Computed values

gaseous RhCp(vtms)(CO)⁻ (doublet, anion of: carbonyl(cyclopentadienyl)(vinyltrimethylsilane)rhodium) was studied in ωB97X-D3(BJ), where its Hirshfeld spin population on the vinyltrimethylsilane ligand equals 0.01 and its Hirshfeld spin population on the carbonyl ligand equals 0.33.